Computed values

Task: estimate the r2SCAN+SOC result for BAl$_{4}$As$_{4}$Sb (I$\bar{4}$m2) (+4.5% shear strain between [100] and [001]).
Answer: strain energy E$_{s}$ 7.659 meV/atom and shearing stress (τ) 2.456 GPa

Q: What does r2SCAN+rVV10 give for CaSn2N2 (R-3m)?
A: The CBM effective mass is 1.13 m_0.

Q: What does GGA-PBEsol give for Al$_{3}$BP$_{3}$As (Pmm2) (-1.5% biaxial strain in the (001) plane)?
A: The theoretical direct gap E$_{g}$,dir is 0.590 eV.

Task: estimate the r2SCAN-L result for MgZnAl (Imma).
Answer: ΔE$_{f}$ -0.04 eV/atom

Task: estimate the GGA-PBEsol result for CuNaF$_{2}$ (R$\bar{3}$m).
Answer: ΔE$_{f}$ -1.86 eV/atom

Q: What does GGA-PBEsol give for Nb$_{2}$O$_{2}$IBr$_{3}$ (P1) (remark: doubtful: it includes the strain energy of another functional's geometry)?
A: The energy relative to the composition-weighted average of NbOBr$_{2}$ and NbOI$_{2}$ in their C2 forms is 0.310 meV/atom.

Task: estimate the r2SCAN+SOC result for CaLa2Ga3 (P4/mmm).
Answer: average volume per atom 26.0 Å³ per atom

Q: What does BEEF-vdW give for NaAlTe2 (P-3m1)?
A: The bulk elastic modulus is 36 GPa.